r2SCAN predicts that B20 PtAl(001) surface (space group #198) (film 9.8 angstroms in thickness) has a work function Φ of 4.56 eV. PBEsol predicts that the (010) surface of HfTa2Nb2C5 (space group Imm2) (9.0 Å film) has a work function Φ of 3.56 eV. PBE predicts that ordered W₀.₂Mo₀.₈(010) surface (space group #69) (film 8.9 angstroms in thickness) has a work function Φ of 4.34 eV. revTPSS gives a (112̄0) slab of LiCoO₂ (lithium cobalt dioxide) (space group #186) (film 4.3 angstroms in thickness) a work function Φ of 4.56 eV. Experiment gives LiCoO2 (R-3m) a work function of 4.36 eV (p-type). rSCAN gives a (110) slab of Fe-Pt-Co compound Fe₂PtCo (space group #47) (film 4.2 angstroms in thickness) a work function Φ of 4.91 eV. PBEsol predicts that a (110) film of Co-Fe compound CoFe (roughly 8 angstroms thick) has a work function Φ of 4.98 eV. r2SCAN+rVV10 predicts that MoSiC₂(112̄0) surface (space group #156) (film 7.7 angstroms in thickness) has a work function Φ of 4.65 eV. LDA predicts that a neutral Nb vacancy (VNb) in a sheet of NbWS₄ (niobium tungsten sulfide) (supercell size: 36 atoms) has a work function Φ of 6.05 eV.